r2SCAN+rVV10 predicts that SiH$_2$Cl$_2$ adsorbed at the bare (001) face of monoclinic ZrO$_2$ (coverage 0.93 per nm², reacted: split into SiH2 (on O and Zr) and 2 × Cl (on Zr), 2 Si-Cl bonds opened) (remark: not checked against measurements; the surface is metastable, as it has a lower form; other products may be lower) has an energy of reactive adsorption from the gas phase, negative for exothermic adsorption of -3.75 eV.
rev-vdW-DF2 gives HfCp(NMe2)3 adsorbed on bare RuO2(110) (coverage 0.85 per nm², reacted: split into HfC6H18N3 (on O and Ru) and C5H5 (on Ru), 5 Hf-C bonds opened) (remark: the same calculation in r2SCAN+rVV10 missed its lab check; other products may be lower) an energy of reactive adsorption from the gas phase, negative for exothermic adsorption of -4.98 eV.